Calculated properties

AlGeP (space group R3m) by r2SCAN → net magnetic moment μ 0.00 μB/atom